Calculated properties

Formula, Functional, Work function [eV]
alpha-PtZr (111), DFT-r2SCAN, 3.95